Calculated properties

GGA-PBE run on InAsS2 in #187 finished: lowest optical phonon at the zone centre (negative if imaginary) = -37.64 cm⁻¹
HSE06@PBE run on ordered Cd0.25Mg0.25Zn0.5Se in #111, (110)-plane biaxial strain: +1.6% finished: calculated smallest direct gap = 1.922 eV